2H-CuInO2 [P63/mmc], -2.4% biaxial strain in the (0001) plane by MACE-MPA-0 (machine-learned potential) → total energy per atom referenced to zero strain 8.784 meV/atom, average in-plane normal stress (+ tensile, − compressive) -4.254 GPa
InS$_2$Se$_2$V [Cm, #8] by PBE+D3(BJ) → V/N 21.8 Å³ per atom
BaCaTi2O6 [Fm-3m], ε_biax = +3% in the (110) plane, all other strains zero by rigid-ion Morse (force field) → total energy per atom referenced to zero strain 25.72 meV/atom, average in-plane normal stress (+ tensile, − compressive) 10.51 GPa
MoO$_{12}$W$_3$ [I4mm, #107], -1.6% [110] uniaxial strain by r²SCAN → avg. transverse strain ε$_T$ 0.601 %
rutile vanadium(IV) oxide by GGA-PBEsol → density of states N(E) averaged over approximately E$_F$ ± 0.2 eV 0.475 states/eV per atom, spin polarization near the Fermi level 92.02 %, highest spin magnetic moment among all atomic sites 0.813 μB
ReMo3S8 [P-6m2] by optB88-vdW → density of states N(E) averaged over approximately E$_F$ ± 0.4 eV 0.281 states/eV per atom
Ta2NbN3 [Cm], -2% biaxial strain in the (001) plane by GGA-PBEsol → V/N 10.4 Å³ per atom
Ga$_2$SSe, 2D sheet, ε$_{biax}$ = +0.5% in plane by RPBE → total energy per atom referenced to zero strain 0.448 meV/atom, average in-plane stress (tensile positive) 0.442 N/m